Crystal	Symmetry	Functional	Remark	Highest optical phonon frequency at Γ [1/cm]
Ba₃Sr₂SnS₆	No. 5	DFT (PBEsol)	without LO-TO splitting	239